Computed values

Formula	Symmetry	Case	Method	Remark	Result
tetragonal Pt<sub>5</sub>Au(110)	P4/mmm, tetragonal	film 3.9 angstroms in thickness	DFT-HSE06	doubtful	density of states within about 0.2 eV of the Fermi energy 0.817 states/eV per atom
tetragonal Zr<sub>4</sub>CoGa	P4/mcc, tetragonal	-	DFT (LDA)	-	density of states within about 0.4 eV of the Fermi energy 1.290 states/eV per atom